bare Cu(111) vs. β-Si3N4(0001) (6.0 nm⁻² OH, 6.0 nm⁻² NH), initial uptake of (cyclopentadienyl)trimethoxohafnium with no inhibitor, precursor gas at 10 Pa by transition-state theory on r2SCAN+rVV10 (no better than guessing on published processes) (remark: this method missed its lab check on sticking probabilities; first steps on ideal surfaces, not a film's selectivity; the limits are for a further step that takes 1 s or no time; the slab has a lower form; this approach missed its lab check on selectivity) → lower-bound log₁₀ uptake-rate ratio, Cu(111)/hydroxylated Si3N4, at 250 °C -2.4, lower-bound log₁₀ uptake-rate ratio, Cu(111)/hydroxylated Si3N4, at 350 °C -3.3